* orthorhombic Y6Se11 in C222: DFT-r2SCAN magnetic moment per atom 0.00 μB/atom